Computed values

With PBE+D3(BJ), we obtain for 3R-tungsten disulfide (space group R3m) (uniaxial strain ∥ [0001]: +2%, transverse dimensions constant) an average electron effective mass of 0.54 m_e.
With PBE+D4, we obtain for InGa3Se2S2 (space group P3m1) (at 4 GPa) an average electron effective mass of 0.37 m_e.
Calculations on manganese selenide (MnSe) (space group Cmc2_1) with WC (remark: doubtful) yield an average electron effective mass of 1.69 m_e.
Calculations on Cd2SnS3 (space group P-3m1) with r²SCAN (remark: doubtful: the gap is so narrow that the bands may be inverted) yield an average electron effective mass of 0.22 m_e.
With LDA, we obtain for SnSi3O8 (space group Immm) an average electron effective mass of 0.36 m_e.
With PBEsol, we obtain for Ba2SrTi3O9 (space group Amm2) an average electron effective mass of 0.64 m_e.
Calculations on Al4PAs3 (space group Pmm2) (+2% biaxial strain in the (001) plane) with PBEsol+D3(BJ) yield an average electron effective mass of 0.33 m_e.
With PBEsol+D3, we obtain for AuAsSSe (space group R3m) (at 3 GPa) an average electron effective mass of 0.20 m_e.
With PW91, we obtain for Ge2SSe (space group P2_1/m) (uniaxially strained by -2.4% along [100]) an average electron effective mass of 0.24 m_e.
With PBEsol, we obtain for anatase hafnia (space group I4_1/amd) an average electron effective mass of 0.58 m_e.
With revPBE, we obtain for Cs2Pb2F3Br3 (space group Pmm2) (remark: doubtful) an average electron effective mass of 0.64 m_e.
With PBE+D3(BJ), we obtain for Na6S5O (space group P31m) (biaxially strained by +3.6% in the (0001) plane) an average electron effective mass of 0.35 m_e.
With PBE, we obtain for Pb2HfTiO6 (space group R3m) an average electron effective mass of 1.36 m_e.
With revPBE, we obtain for SrPdF4 (space group I4/mcm) (constrained to the BaPdF4 lattice) an average electron effective mass of 2.13 m_e.
With GLLB-SC, we obtain for InGaO3 (space group R3c) (+3% biaxial strain in the (11-20) plane, other dimensions held) an average electron effective mass of 0.21 m_e.
With PBE+D3(BJ), we obtain for In8Te2Se3S3 (space group P3m1) (remark: doubtful: the gap is so narrow that the bands may be inverted) an average electron effective mass of 0.06 m_e.